Computed values

Ni2CuIn6 (I4/mmm), (103) surface, slab: large; r²SCAN; E_ads(H) from r2SCAN: -0.24 eV; DFT-r2SCAN CO adsorption energy: -1.36 eV; ΔE(H*) − ΔE(CO*) computed with r2SCAN: 1.13 eV
CoNiSi4 (P4/mmm), (101) surface, slab: large; r²SCAN; E_ads(H) from r2SCAN: -0.33 eV; E_ads(S) from r2SCAN: -0.76 eV; r2SCAN adsorption energy of H relative to that of S: 0.43 eV
Ni3Pt6InSn2Sb6 (No. 63), (100) surface plane; r²SCAN; E_ads(H) from r2SCAN: -0.44 eV; E_ads(S) from r2SCAN: -0.73 eV; r2SCAN adsorption energy of H relative to that of S: 0.29 eV
CsNiCuAs2 (No. 129), (001) surface plane, slab: large; r²SCAN; E_ads(H) from r2SCAN: 0.38 eV; DFT-r2SCAN CO adsorption energy: -0.44 eV; ΔE(H*) − ΔE(CO*) computed with r2SCAN: 0.83 eV
Mg2Zr3N5 (No. 139), (110) surface plane, slab: large; r²SCAN; E_ads(H) from r2SCAN: -0.05 eV
Fe3Te4 (Fd-3m), (111) surface, slab: large; r²SCAN; E_ads(H) from r2SCAN: 0.47 eV
Ni3GaSb (No. 187), (0001) surface plane, slab: large; r²SCAN; E_ads(H) from r2SCAN: -0.29 eV
IrS2 (No. 2), (001) surface plane, slab: large; r²SCAN; E_ads(H) from r2SCAN: -0.31 eV; DFT-r2SCAN CO adsorption energy: -0.05 eV; ΔE(H*) − ΔE(CO*) computed with r2SCAN: -0.26 eV
ordered TiGe1.5Si0.5 (No. 20); r²SCAN; E_ads(H) from r2SCAN: -0.26 eV; E_ads(Cl) from r2SCAN: -1.98 eV
Ni5Ir10Au3 (P-3m1), (0001) surface; r²SCAN; E_ads(H) from r2SCAN: 0.39 eV; E_ads(O) from r2SCAN: 3.11 eV; r2SCAN adsorption energy of H relative to that of O: -2.72 eV
Ni3ZnGa3Sn (No. 166), (0001) surface plane, slab: large; r²SCAN; E_ads(H) from r2SCAN: 0.14 eV; DFT-r2SCAN CO adsorption energy: -0.52 eV; ΔE(H*) − ΔE(CO*) computed with r2SCAN: 0.66 eV
Pd5Hg2Sb (No. 123), (001) surface plane, slab: large; r²SCAN; E_ads(H) from r2SCAN: -0.25 eV; E_ads(S) from r2SCAN: -0.50 eV; r2SCAN adsorption energy of H relative to that of S: 0.25 eV
Ru7Nb3O20 (No. 11), (100) surface plane, slab: large; r²SCAN; E_ads(H) from r2SCAN: 0.14 eV
Ni2RhAu2Zn3Al (I4mm), (001) surface, slab: large; r²SCAN; E_ads(H) from r2SCAN: 0.07 eV; E_ads(O) from r2SCAN: 2.24 eV; r2SCAN adsorption energy of H relative to that of O: -2.16 eV
V3Te4 (No. 12), (001) surface plane, slab: large; r²SCAN; E_ads(H) from r2SCAN: 0.10 eV
Ni3InN (Pm-3m), (100) surface, slab: large; r²SCAN; E_ads(H) from r2SCAN: -0.35 eV
CaPdIn2 (No. 63), (111) surface plane; r²SCAN; E_ads(H) from r2SCAN: -0.15 eV; DFT-r2SCAN CO adsorption energy: -0.68 eV; ΔE(H*) − ΔE(CO*) computed with r2SCAN: 0.53 eV
Ta2AuN (No. 164), (0001) surface plane, slab: large; r²SCAN; E_ads(H) from r2SCAN: 0.03 eV
ScSe (No. 194), (10-10) surface plane; r²SCAN; E_ads(H) from r2SCAN: -1.07 eV; DFT-r2SCAN NH2 adsorption energy: -2.10 eV; ΔE(H*) − ΔE(NH2*) computed with r2SCAN: 1.03 eV
Cu9Ga4 (No. 215), (110) surface plane, slab: large; r²SCAN; E_ads(H) from r2SCAN: -0.47 eV; E_ads(S) from r2SCAN: -1.68 eV; r2SCAN adsorption energy of H relative to that of S: 1.21 eV
Nb7Ir22Zn7 (C2/m), (001) surface, slab: large; r²SCAN; E_ads(H) from r2SCAN: 0.02 eV
L10 MnAl, (101) surface plane; r²SCAN; E_ads(H) from r2SCAN: -0.54 eV; E_ads(N) from r2SCAN: -0.43 eV; r2SCAN adsorption energy of H relative to that of N: -0.12 eV
HfSi (I41/amd), slab: large; r²SCAN; E_ads(H) from r2SCAN: -0.36 eV; E_ads(N) from r2SCAN: -1.32 eV
Ir2Ga2Sn (No. 116), (102) surface plane, slab: large; r²SCAN; E_ads(H) from r2SCAN: -0.63 eV